{"formula": "MoO3(a) → MoO2(a) + O(a) on the Mo(321) facet", "xc": "optB88-vdW//rev-vdW-DF2", "remark": "the same calculation in rev-vdW-DF2 missed its lab check", "transition-state energy relative to the adsorbed reactant [eV]": 0.23, "ETS − E(gas-phase reactant) [eV]": -7.12}
{"formula": "CH3N(C)CH* → CH3NC* + CH* on Rh(111)", "xc": "optB88-vdW//rev-vdW-DF2", "remark": "the same calculation in rev-vdW-DF2 missed its lab check", "transition-state energy relative to the adsorbed reactant [eV]": 0.64}
{"formula": "CHCCHCCH(a) → CHCCHCC(a) + H(a) on the Ru(0001) facet", "xc": "rev-vdW-DF2", "remark": "this method missed its lab check", "transition-state energy relative to the adsorbed reactant [eV]": 0.85}
{"formula": "the reaction CHCHCHC* → CHCHC* + CH* on Ir(111)", "xc": "optB88-vdW//rev-vdW-DF2", "remark": "the same calculation in rev-vdW-DF2 missed its lab check", "transition-state energy relative to the adsorbed reactant [eV]": 0.94}